Within r2SCAN+rVV10 with HSE06 band edges, a Si_Al center in Al2SiTe (I-42d, no. 122) (in the growth that favours it most) is found to have a formation energy ΔEf with the Fermi level at the center of the bandgap of 1.06 eV.

F on O's site next to Sc on Hf's site in monoclinic HfO2 (P21/c) was studied in PBE0, where its binding energy Eb (positive means attraction) for (F_O–Sc_Hf)^+1 from F_O^+1 + Sc_Hf^0 equals 0.20 eV, its binding energy Eb (positive means attraction) for (F_O–Sc_Hf)^0 from F_O^+1 + Sc_Hf^-1 equals 0.54 eV and its binding energy Eb (positive means attraction) for (F_O–Sc_Hf)^-1 from F_O^0 + Sc_Hf^-1 equals 0.40 eV.

Within r2SCAN+rVV10, the (101) surface of K2SnBr6 (P4/mnc) (ending in Br over KBr, from the bulk band edges) is found to have a CBM depth below vacuum of 4.82 eV.

F vacancy in SF6 (C2/m) (site 4i at 0.07 0 0.29) was studied in r2SCAN+rVV10 with HSE06 band edges, where its zero-phonon line for electron capture in charge state +1 equals 6.00 eV, its relaxation energy for electron capture in charge state +1 equals 2.44 eV, its average phonon energy for electron capture in charge state +1 equals 86 meV, its lower-bound estimate of the Huang–Rhys parameter S for electron trapping in charge state +1 equals 28.4, its classical ΔEb for nonradiative electron capture at charge +1 equals 1.30 eV and its PL peak position for radiative electron capture by the +1 charge state equals 3.56 eV.